Calculated properties

L12 Ni3Sn in Pm-3m, Pb substituting for Sn, 1 in 8
functional: r²SCAN
substitution energy: 1.25 eV